diffusion of the interstitial N along the coincidence interface of NiAl(110) with N-terminated wurtzite AlN(000-1), 8:11 coincidence cell, rotation angle 12.4°, AlN strained by 3.7% and -2.7% / r2SCAN (remark: this method missed its lab check; an idealized interface) / migration barrier (along [001]): 1.94 eV / migration barrier (along [1-10]): 1.94 eV / migration barrier in the easiest direction minus the bulk's: 1.40 eV / migration barrier in the easiest direction minus the bulk's, plus the segregation energy: -0.81 eV
corundum (Al<sub>2</sub>O<sub>3</sub>), N<sub>O</sub>–Hf<sub>Al</sub> center, charge +1, spin 1/2, about C1 symmetry, nucleus: Al with 5 O at 1.81 to 2.04 Å and 1 N at 1.93 Å, 1.93 Å from the atom with the most spin / HSE06 (remark: the sign means little, as η is near 1) / quadrupole coupling eQVzz/h of ²⁷Al: 4.29 MHz / field-gradient asymmetry η: 0.94
amorphous indium zinc oxide with an atomic In:Zn ratio of 1:3, O atom (bonded to 3 In and 1 Zn; 3.12 Å from the defect) at an O vacancy (charge +2; the missing O was bonded to 2 In and 2 Zn; nearest metals In at 2.4 Å, In at 2.5 Å, Zn at 2.5 Å, Zn at 2.9 Å and Zn at 2.9 Å) / r2SCAN (remark: not checked against measurements; a learned potential made the glass; without the cell's charged background, about 0.2 eV higher per unit of positive charge; with the core hole its sign may differ) / initial-state O 1s binding-energy shift (relative to its element's mean in the defect-free film): -0.23 eV / initial-state O 1s binding-energy shift (relative to the same atom without the defect): 0.23 eV
formation of [CrI(H<sub>2</sub>O)<sub>5</sub>]²⁺ from [Cr(H<sub>2</sub>O)<sub>6</sub>]³⁺ and I⁻ in aqueous solution with release of H<sub>2</sub>O / r2SCAN-D4/SMD//B3LYP-D4 with no outer waters (remark: the same calculation in ωB97M-V/SMD missed its lab check; the method's mean absolute error on like measurements is 10.1 log units) / log10 of the binding constant at 25 °C: 4.7